GGA-PBEsol run on Cd2Sn2S3Se in Cm finished: mass per unit volume = 5.909 g/cm3, mean NN distance = 2.723 angstrom, lattice parameter a = 13.08 angstrom, b-axis lattice constant = 4.012 angstrom, lattice parameter c = 6.939 angstrom, conventional unit cell angle β = 100.3 degrees
GGA-PBE run on TiS in F-43m finished: mass per unit volume = 3.259 g/cm3, mean NN distance = 2.365 angstrom, lattice parameter a = 5.461 angstrom, minimum nearest-neighbour distance for Ti = 2.365 angstrom [measured: TiS (hexagonal, P63/mmc): density = 4.46 g/cm³ (theoretical density)]
r²SCAN run on BiIn₃Se₂Te₄ in Imm2 finished: mass per unit volume = 6.875 g/cm3, mean NN distance = 3.017 angstrom, lattice parameter a = 4.394 angstrom, b-axis lattice constant = 6.178 angstrom, lattice parameter c = 21.74 angstrom, mean In-site bond distance (CN = 6) = 3.084 angstrom
GGA-PBE run on SeTeZn₂ in P-4m2 finished: mass per unit volume = 5.297 g/cm3, mean NN distance = 2.550 angstrom, lattice parameter a = 4.220 angstrom, lattice parameter c = 5.937 angstrom, mean Zn-site bond distance (CN = 4) = 2.581 angstrom